[r2SCAN+rVV10] bare C54-TiSi2(001), Si atom (in C8H21N2Si; bonded to H and 2 N, and to Si of the surface) of reacted SiH2(NHtBu)2 (split into C8H21N2Si (on Si and Ti) and H (on Si)), coverage 0.64 per nm² (remark: the thin slab distorts; the surface is metastable, as it has a lower form; other products may be lower): bond length Si-H = 1.49 Å, bond length Si-N = 1.81 Å, bond length Si-Si (to the surface) = 2.30 Å, height above the adsorbate-free surface's top heavy atom = 2.1 Å
[HSE06 on r2SCAN geometries] non-crystalline InGaZnO₄, In atom (neighbours O at 2.04, 2.08, 2.11, 2.14 and 2.19 Å; nearest metal Ga at 2.93 Å; 3.88 Å from the defect) at an O vacancy (charge +2; the missing O was bonded to 1 In and 2 Ga; nearest metals In at 2.1 Å, Ga at 2.6 Å, Ga at 2.7 Å, Ga at 2.8 Å and Zn at 3.0 Å) (remark: such values missed their lab check, which had only other elements; a learned potential made the glass; includes a lasting rearrangement of the glass): quadrupole coupling C_Q of ¹¹⁵In = 334 MHz, field-gradient asymmetry η = 0.26
[scalar-relativistic PBE0] strontium–technetium neutral-atom pair in isolation, lowest electronic state found, relative to the separated-atom limit (remark: not checked against measurements): interaction energy (0.3 Å apart) = 9956.1 eV, interaction energy (0.35 Å apart) = 6700.0 eV, interaction energy (0.4 Å apart) = 4757.2 eV, interaction energy (0.45 Å apart) = 3378.8 eV, interaction energy (0.5 Å apart) = 2413.4 eV, interaction energy (0.6 Å apart) = 1335.5 eV
[HSE06] zinc-blende GaAs (F-43m, No. 216), missing arsenic atom (VAs), net magnetization 0 μB (q = +3), 1 μB (q = +2) (remark: one charge is never the lowest (negative U); such barriers missed their lab check, and real ones can be far lower): classical capture barrier from the configuration-coordinate curves (hole capture at charge +2) = 0.02 eV, Marcus capture barrier (hole capture at charge +2) = 0.02 eV
[r2SCAN molecular dynamics] SiO₂, primary Si recoil, α-quartz type, PKA coordinated by 4 O, 180-atom supercell, 0 K, recoil direction [0.5 0.5 -1 -0.51], 36° from the direction to a bonded neighbor, impact parameter 0.7 Å with the O atom 3.4 Å ahead (remark: this method missed its lab check in oxides): threshold displacement energy (for any lasting damage) = 37.4 eV, threshold displacement energy (for a Frenkel pair, not necessarily of the struck atom) = 41.0 eV
[r2SCAN+rVV10//rev-vdW-DF2] SiH2OH adsorbed on Mo(111) (remark: the same calculation in rev-vdW-DF2 missed its lab check): formation energy (against H2O(g), SiH4(g) and H2(g)) = -3.84 eV
[r2SCAN] low-density amorphous SiO₂ with a single Al interstitial, q = 0, cell-to-cell mean (remark: not checked against measurements; the glass is a bond-switching model): barrier to migrate 10 Å from its lowest site = 2.33 eV
[scalar-relativistic r2SCAN] calcium–krypton neutral-atom pair in isolation, lowest electronic state found, relative to the separated-atom limit (remark: not checked against measurements): interaction energy (0.6 Å apart) = 747.6 eV, interaction energy (0.7 Å apart) = 468.7 eV, interaction energy (0.8 Å apart) = 308.6 eV, interaction energy (0.9 Å apart) = 206.5 eV, interaction energy (1 Å apart) = 138.5 eV, interaction energy (1.1 Å apart) = 95.32 eV
[DD-r2SCAN] HfZrO4 (Pc), Pt on Hf's site, net spin 0 μB at charge 0 and 1 μB at charge -1 (remark: from an extrapolated curve; such barriers missed their lab check, and real ones can be far lower): classical capture barrier from the configuration-coordinate curves (electron capture at charge 0) = 0.32 eV
[r2SCAN] wurtzite AlN (P6₃mc, No. 186), molybdenum interstitial defect (Moᵢ): distance from the Mo atom to its nearest neighbour, N (charge +3) = 2.05 Å, distance from the Mo atom to its nearest neighbour, N (charge +2) = 2.07 Å, distance from the Mo atom to its nearest neighbour, N (charge +1) = 2.18 Å, distance from the Mo atom to its nearest neighbour, N (charge 0) = 2.21 Å
[HSE06] monoclinic (P21/c) Hf0.5Zr0.5O2 with S on 3.12% of the anion sites, zero stress, one Hf₁₆Zr₁₆O₆₂S₂ special quasirandom structure (SQS) (remark: not checked against measurements): shortest edge of the pseudocubic cell = 5.154 Å, middle edge of the pseudocubic cell = 5.249 Å, longest edge of the pseudocubic cell = 5.264 Å
[r2SCAN] Si (Fd-3m, No. 227), lanthanum interstitial at the Lomer edge dislocation, Burgers vector 1/2⟨110⟩, line along ⟨110⟩, glide plane (001), core structure: 5/7 ring, one defect per 15.4 Å of line (remark: this method missed its lab check; the clean core has a lower form, which was corrected for; the crystal between the cell's cores is strongly sheared): binding energy to the dislocation (positive if they attract, charge +1) = 3.97 eV, binding energy to the dislocation (positive if they attract, charge 0) = 3.99 eV, binding energy to the dislocation (positive if they attract, charge -1) = 4.14 eV
[r2SCAN+rVV10] P42/nmc tetragonal Hf₀.₅Zr₀.₅O₂ containing 6.25% titanium on the metal sites, +1% biaxial strain relative to the polar phase's (111) plane, lowest-energy orientation for this phase, one Hf₁₅Zr₁₅Ti₂O₆₄ SQS cell (remark: the tetragonal cell is distorted, and is tetragonal only on average): density = 8.038 g/cm³, effective polar phonon frequency = 189 cm-1
[r2SCAN+rVV10] amorphous Si3N4 with 4.3 NH2 and 4.3 NH per nm², reaction [CH2O3S]H* + RuO4 → [CH2O3S]ORuO2(OH)* at a full inhibitor layer of methanesulfonic acid (bound by MeSO3H + NH2* → CH3SO3* + NH3; 3.4 per nm²), 1.16 nm² cell (remark: an unconfirmed saddle; one patch of a glass that a learned potential made; the slab has a lower form): Bader charge of the reacting C atom at the transition state = -0.20 e, Bader charge of the reacting H atom at the transition state = 0.45 e
[PBEsol on r2SCAN geometries] ZnTe (F-43m, No. 216), (111) CTB, ortho-twin, ε⊥ = −3%, work term at constant σ⊥ included: step in an electron's potential energy across the fault (going towards the cation face) = -0.014 eV
[collision-limit rate theory on CCSD(T)//ωB97X-D3(BJ)] exchange reaction TiBr₄(g) + AlCl₃(g) → TiBr₃Cl(g) + AlBrCl₂(g) (remark: not checked against measurements; no saddle was found, and the real rate may be far lower): log10 of an upper bound on the rate constant in cm³ molecule⁻¹ s⁻¹ (100 °C, high-pressure limit) = -9.8, log10 of an upper bound on the rate constant in cm³ molecule⁻¹ s⁻¹ (200 °C, high-pressure limit) = -9.7, log10 of an upper bound on the rate constant in cm³ molecule⁻¹ s⁻¹ (300 °C, high-pressure limit) = -9.6, log10 of an upper bound on the rate constant in cm³ molecule⁻¹ s⁻¹ (400 °C, high-pressure limit) = -9.6
[DD-PBE0 on HSE06 geometries] 4H-SiC, hydrogen–vacancy complex (Hᵢ–v_C), 4H polytype, charge 0, spin 1/2, on the quasi-cubic site of C, about Cs symmetry, nucleus: Si with 4 C at 1.87 to 1.90 Å, 3.02 Å from the atom with the most spin, mean of 2 alike (remark: the isotropic part lacks core polarization): isotropic ²⁹Si hyperfine coupling a = -15.8 MHz, axial ²⁹Si hyperfine coupling b (A∥ = a + 2b) = -1.60 MHz
[r2SCAN on r2SCAN+rVV10 geometries] monoclinic HfO₂(-111) hydroxylated to 2.3 bridged and 2.3 terminal OH groups/nm², surface O atom (bonded to Hf, and to Si of the adsorbate; accepting an H bond from O; level with the adsorbate-free surface's top heavy atom) beside the adsorbed product of the step O-H* + SiPh(OMe)3 → O-SiPh(OMe)2* + MeOH, coverage 0.76 × 10¹⁴ cm⁻² (remark: the product may have lower forms): Bader charge of O (ground state) = -1.47 e, Bader charge of O (with the core hole, counting its charge) = -0.85 e
[PBEsol on HSE06 geometries] SiO₂/Si(001), Si dangling bond (backed by three Si, a model of the Pb1 centre) (charge -1; 0.4 Å into the Si from the interface; nearest its centre are Si at 0.0 Å, Si at 2.3 Å and Si at 2.4 Å) in a stack (remark: atoms' shifts narrowly missed their lab check; one small model of the interface): initial-state Si 2p binding-energy shift caused by the defect (one atom 0.0 Å from the defect's centre) = -1.20 eV, initial-state Si 2p binding-energy shift caused by the defect (one atom 2.3 Å from the defect's centre) = -0.54 eV, initial-state Si 2p binding-energy shift caused by the defect (one atom 2.4 Å from the defect's centre, the lower in value of 2 sorts there) = -0.64 eV, initial-state Si 2p binding-energy shift caused by the defect (one atom 2.4 Å from the defect's centre, the higher in value of 2 sorts there) = -0.53 eV, initial-state O 1s binding-energy shift caused by the defect (one atom 3.4 Å from the defect's centre, the lower in value of 2 sorts there) = -0.66 eV, initial-state O 1s binding-energy shift caused by the defect (one atom 3.4 Å from the defect's centre, the higher in value of 2 sorts there) = -0.53 eV
[non-spin-polarized r2SCAN+rVV10//rev-vdW-DF2] the reaction HCO* → CH* + O* on IrAl(110) (remark: the same calculation in rev-vdW-DF2 missed its lab check; these minima needn't be the lowest): forward barrier from the local minimum just before the transition state = 1.104 eV, reverse barrier from the local minimum just after the transition state = 0.956 eV
[r2SCAN] VSi₂ (P6₂22, No. 180), silicon self-interstitial (Siᵢ) (remark: this method missed its lab check on diffusion in compounds): migration barrier (in the basal plane) = 0.85 eV, activation energy of diffusion, formation plus migration (in the basal plane, stoichiometric crystal at 300 °C) = 5.41 eV, migration barrier (along c) = 0.85 eV, activation energy of diffusion, formation plus migration (along c, stoichiometric crystal at 300 °C) = 5.41 eV
[rev-vdW-DF2] fragmentation of adsorbed Ti(CH₃)Cl₂ into TiCl₂ and CH₃ adspecies on Al-terminated Al₃Ti(110): Ti-C distance in the transition state (breaking bond) = 3.67 Å, magnitude of the transition state's imaginary frequency (rigid slab) = 31 cm-1, net Bader charge on the adsorbate in the transition state = -1.27 e, zero-point correction to the forward barrier = -0.04 eV
[transition-state theory on PBEsol] single Ru adatom on a pseudomorphic Cu bilayer on Ru(0001) (remark: not checked against measurements; the adatom is metastable, as it's lower once it enters or rearranges the surface; the added element's arrangement is assumed; the prefactor is assumed, and may be tenfold off): rate per path of hopping in the easiest direction (25 °C) = 1.5e+06 s⁻¹, rate per path of hopping in the easiest direction (100 °C) = 3.9e+07 s⁻¹, rate per path of hopping in the easiest direction (250 °C) = 1.8e+09 s⁻¹, rate per path of hopping in the easiest direction (400 °C) = 1.6e+10 s⁻¹
[r2SCAN with HSE06 band edges] ordered In₀.₁₂₅Al₀.₈₇₅N (Cm, No. 8), molybdenum at the aluminum position (MoAl), ordered alloy, Wyckoff position 4b, coordinated by 4 N at an average distance of 1.90 Å: zero phonon line (electron capture at charge +2) = 2.76 eV, relaxation energy (electron capture at charge +2) = 0.63 eV, mean phonon energy (electron capture at charge +2) = 89 meV, lower bound on the Huang Rhys factor (electron capture at charge +2) = 7.0, classical barrier to nonradiative capture (electron capture at charge +2) = 1.81 eV, emission width at 300 K (electron capture at charge +2) = 0.57 eV